1. TaNbB4 (P6/mmm), 2 + 2 superlattice: DFT (r2SCAN) density 9.566 g/cm³, average nearest-neighbor distance 2.003 angstrom, unit-cell parameter a 3.093 angstrom, lattice parameter c 13.29 angstrom, average bond length from Ta to its 12 closest atoms 2.431 angstrom, average bond length from Nb to its 12 closest atoms 2.447 angstrom
2. AgCuPd<sub>4</sub>La<sub>4</sub> (Pmmm), periodic 1/1 multilayer: DFT (r2SCAN) density 8.005 g/cm³, average nearest-neighbor distance 2.823 angstrom, unit-cell parameter a 3.917 angstrom, unit cell dimension b 4.154 angstrom, lattice parameter c 14.70 angstrom, average bond length from Ag to its 2 closest atoms 2.841 angstrom
3. BaCaAg4Ge4 (P4/mmm), 1 + 1 superlattice: DFT (r2SCAN) density 6.886 g/cm³, average nearest-neighbor distance 2.723 angstrom, unit-cell parameter a 4.484 angstrom, lattice parameter c 10.79 angstrom, average bond length from Ba to its 16 closest atoms 3.493 angstrom, average bond length from Ca to its 16 closest atoms 3.416 angstrom
4. Y6Ru4ZnCd (P4/mmm), 1 + 1 superlattice: DFT (r2SCAN) density 7.282 g/cm³, average nearest-neighbor distance 2.966 angstrom, unit-cell parameter a 3.432 angstrom, lattice parameter c 21.60 angstrom